* ordered In0.2Ga0.8P0.8As0.2 in Imm2, Mg-on-Ga substitution (site 3 of 4), site fraction 1/12: DFT (LDA) (remark: doubtful: it includes the strain energy of another functional's geometry) substitution energy 0.6 eV
* VAlO3 in P21/m, (100) surface, 9.8 Å film: r2SCAN+D3(BJ) (remark: not the ground state) IP 5.0 eV
* Sc2Te3(010) slab in P21/m, d_slab = 4.1 Å: DFT-HSE06 IP 6.2 eV
* Nb2V3Mo2 in R-3m: optB88-vdW electronic density of states near the Fermi level (within about 0.2 eV) 1.174 states/eV per atom
* SnPbMgSe3(11-20) slab in P3m1, d_slab = 4.1 Å: SevenNet-0 (machine-learned potential) surface energy 0.1 J m⁻²
* Au6Sr2Ba in P6/mmm: DFT-PBEsol V/N 25 Å^3/atom
* TaRhNiCu in I-4m2: rMS-RPBEl (remark: doubtful: it includes the strain energy of another functional's geometry) ΔE_f -0.4 eV per atom
* PdAgS4 in P2/c, (010) surface, 7.7 Å film: DFT-PBEsol surface energy 0.3 J m⁻²
* ordered LiAl0.5Ga0.5Se2 in P-42m: PET-MAD-S 1.6 (machine-learned potential) V/N 23 Å^3/atom
* Mn2CoSn in F-43m, Ti substituting for Mn (next to 4 Mn and 4 Sn), 1 in 16: DFT-PBEsol (remark: doubtful) electronic density of states near the Fermi level (within about 0.4 eV) 0.939 states/eV per atom, spin polarization around the Fermi energy 10.58 %, largest local magnetic moment (spin contribution) 2.982 μ_B
* Mo2CaGe2C in P4/mmm, neutral Ca-on-Mo antisite, relative to the pure elements, supercell of 24 atoms: DFT-HSE06 (remark: doubtful: it includes the strain energy of another functional's geometry) formation energy 2.3 eV
* CuAu2Ti(110) slab in P4/mmm, d_slab = 4.2 Å: DFT-HSE06 (remark: doubtful) largest local magnetic moment (spin contribution) 1.233 μ_B